First-principles data

[HSE06 on r2SCAN+rVV10 geometries] m-Hf0.5Zr0.5O2 (001) slab in vacuum (P21/c, 2 cation layers), Hf and Zr in alternate planes, with 2 × (O replaced by 2 F) on each face per 27 Å² cell (remark: not checked against measurements; the k-mesh can miss a band edge): electron affinity χ referenced to the bulk CBM on the side with the higher vacuum level = 5.24 eV, electron affinity from the bulk CBM at the surface with the lower vacuum level = 5.14 eV